- ScSeAt [Pmmn]: r²SCAN+rVV10 computed direct gap Eg^dir 1.54 eV, computed band gap with SOC 0.91 eV, computed lowest direct bandgap including spin-orbit interaction 1.02 eV
- CsDyGeI6 [P312, no. 149]: r²SCAN+rVV10 (remark: 4f levels left out) computed direct gap Eg^dir 3.32 eV, computed band gap with SOC 3.11 eV, computed lowest direct bandgap including spin-orbit interaction 3.11 eV
- Rb5CoO2Se [P4/mmm]: hybrid DFT (HSE06) computed direct gap Eg^dir 2.17 eV
- CsVPS5 [P-1, no. 2]: hybrid DFT (HSE06) computed direct gap Eg^dir 1.59 eV
- SrZnCo2F8 [P2/m]: hybrid DFT (HSE06) computed direct gap Eg^dir 5.01 eV
- NaSO2 [P2/c]: hybrid DFT (HSE06) computed direct gap Eg^dir 3.46 eV, computed band gap with SOC 3.46 eV
- RbCuPaS3 [Cmcm, no. 63]: hybrid DFT (HSE06) computed direct gap Eg^dir 2.05 eV
- MnZrSe3 [C2/m, no. 12]: DFT (r2SCAN) computed direct gap Eg^dir 0.55 eV
- C34H22F4 [P-1, no. 2]: hybrid DFT (HSE06) computed direct gap Eg^dir 2.86 eV, computed band gap with SOC 2.74 eV
- RbNaHgF6 [P312, no. 149]: hybrid DFT (HSE06) computed direct gap Eg^dir 3.43 eV, computed band gap with SOC 2.51 eV
- BaCaCuF7 [P21/c, no. 14]: hybrid DFT (HSE06) computed direct gap Eg^dir 3.69 eV
- Mn3In4Cl10 [I4/mmm, no. 139]: hybrid DFT (HSE06) computed direct gap Eg^dir 4.01 eV